Calculated properties

| Compound | Space group | Method | Formation enthalpy [eV per atom] |
|---|---|---|---|
| rhombohedral AlGaO3 | R3m | r²SCAN | -2.65 |
| Zn11P6S2 | I-43m | r²SCAN+rVV10 | -0.36 |
| Hf2S5 | P-1 | r²SCAN+rVV10 | -1.52 |
| Ru2IrO6 | Pnnm | r²SCAN | -1.12 |
| tetragonal Cr7N | I4/mmm | r²SCAN | -0.18 |
| Hf6V2Ge | P63/mmc | r²SCAN | -0.10 |
| monoclinic VTaSbTe6 | C2/c | r²SCAN+rVV10 | -0.28 |
| Ru6Si | P63/m | r²SCAN | -0.05 |